Computed values

The point defect F_{O} in α-quartz germanium oxide (total magnetic moment 1 μB for q = 0 and 0 μB for q = -1, metastable configuration at q = 0) was studied in HSE06 + one-dimensional multiphonon theory (remark: one charge is never the lowest (negative U); it has rearranged away from the named sites; one vibration describes it poorly; near or past the s-wave limit, so it only shows fast capture; such values missed their lab check badly, and real capture can be far faster), where its direct multiphonon-emission cross section for conduction-band electron capture at 450 K, q = 0 equals 5.2e-14 cm².